formula	space group	method	remark	mean κ$_{lat}$ (T = 300 K) [W m-1 K-1]	lattice contribution to the thermal conductivity normal to the c axis at 300 K [W m-1 K-1]	c-axis phonon thermal conductivity κ$_{ph}$ at T = 300 K [W m-1 K-1]	mean κ$_{lat}$ of the monoisotopic crystal at T = 300 K [W m-1 K-1]
ordered Sn$_{0.25}$Ge$_{0.75}$	P-4m2, tetragonal	PET-OMat-S (machine-learned potential)	metallic, and in good metals electrons carry most of the heat; the lattice part leaves out scattering by electrons, so may be too high	22.53	23.17	21.24	24.39